DFT results

Cr3GaTiSe8 (R3m), neutral Se interstitial, 26-atom cell by r2SCAN+rVV10 -> M_tot per cell 17.99 μB, maximum local spin moment 3.012 μB
TiSnS4 (P3m1, #156), neutral point defect V_Sn (site 2 of 2), 36-atom cell by PBEsol+SOC (remark: doubtful: the moment doesn't fit the electron count, so bands are partly filled on this k-mesh) -> M_tot per cell 0.749 μB, maximum local spin moment 0.062 μB, maximum on-site orbital magnetic moment (absolute value) 0.000 μB
La4MnOS6 (P63mc), neutral S vacancy (5-fold site), 24-atom cell by GGA-PBEsol (remark: not the ground state) -> M_tot per cell 8 μB, maximum local spin moment 3.746 μB
magnesium selenide (Pmmn, #59), point defect Ag_Mg (site 2 of 2), 1 in 24 by r2SCAN+D3(BJ) -> M_tot per cell 1 μB, maximum local spin moment 0.201 μB
PbZnSe2 (P63mc), Ga substituting for Pb, 1 in 8 by BEEF-vdW -> M_tot per cell 0.995 μB, maximum local spin moment 0.250 μB
MgFeF4 (C2/c, #15), point defect O_F (next to 1 Fe and 2 Mg), 1 in 16 by r2SCAN+rVV10 -> M_tot per cell 17 μB, maximum local spin moment 3.961 μB
RuAl2 (I4/mmm, #139), point defect Zr_Ru, 1 in 9 by TPSS (remark: doubtful: the moment doesn't fit the electron count, so bands are partly filled on this k-mesh) -> M_tot per cell 0.721 μB, maximum local spin moment 0.242 μB
AlB3N4 (P-43m), neutral B vacancy, 32-atom cell by N12 -> M_tot per cell 3.002 μB, maximum local spin moment 0.442 μB
GaS (R-3m), Al substituting for S, 1 in 26 by r²SCAN -> M_tot per cell 1 μB, maximum local spin moment 0.143 μB
ordered Cd0.5Zn0.5Te (R3m, #160), point defect In_Zn, 1 in 7 by GGA-PBEsol (remark: doubtful) -> M_tot per cell 0.236 μB, maximum local spin moment 0.044 μB
Ca4LaB3O10 (Cm), Cl substituting for O (site 2 of 6), 1 in 20 by r2SCAN+D3(BJ)-ATM -> M_tot per cell 1 μB, maximum local spin moment 0.118 μB
pyrite-type SiN2, vanadium substitutional on Si, 1 in 16 by DD-PBE0 -> M_tot per cell 1 μB, maximum local spin moment 1.007 μB
Cs2OsCl4Br2 (I4/mmm, #139), neutral point defect Cl_Br, 36-atom cell by HSE -> M_tot per cell 8 μB, maximum local spin moment 1.613 μB
Y2VO5 (C2/c, #15), point defect In_V, 1 in 4 by GGA-PBEsol -> M_tot per cell 2 μB, maximum local spin moment 0.522 μB
sodium manganese silicate (Pc, #7), point defect Li_Na (site 1 of 2), 1 in 8 by N12 -> M_tot per cell 20 μB, maximum local spin moment 4.342 μB
Zn3Mo2O9 (P21/m), Ir substituting for Zn (site 2 of 3), 1 in 6 by optPBE-vdW -> M_tot per cell 1.001 μB, maximum local spin moment 0.713 μB
wurtzite indium(III) phosphide, point defect Ti_In, 1 in 24 by r2SCAN+rVV10 -> M_tot per cell 1 μB, maximum local spin moment 0.766 μB
Ag3AsS4 (Pmn21), Re substituting for As, 1 in 4 by AM05 -> M_tot per cell 1.927 μB, maximum local spin moment 1.001 μB
Mo6CoAg (Pm-3, #200), point defect Pt_Ag, 1 in 4 by GGA-PBEsol (remark: doubtful) -> M_tot per cell 4.818 μB
Y3Sc3In2N8 (R-3m, #166), point defect C_N (site 3 of 4), 1 in 24 by GGA-PBEsol (remark: doubtful) -> M_tot per cell 0.280 μB, maximum local spin moment 0.099 μB
CrPd9Ag2 (P4/mmm), Mo substituting for Cr, 1 in 4 by r²SCAN (remark: not the ground state; doubtful) -> M_tot per cell 9.317 μB
ordered Cs0.5Li0.5I (P4/nmm, #129), neutral point defect I_i, 64-atom cell by r²SCAN -> M_tot per cell 1 μB, maximum local spin moment 0.439 μB
TiBi2FeO6 (R3, #146), neutral point defect V_Bi (site 1 of 2), 30-atom cell by r²SCAN -> M_tot per cell 15 μB, maximum local spin moment 4.014 μB
Ga5Al2P7 (R3m, #160), neutral point defect Li_i, 42-atom cell by BEEF-vdW (remark: doubtful) -> M_tot per cell 0.005 μB, maximum local spin moment 0.000 μB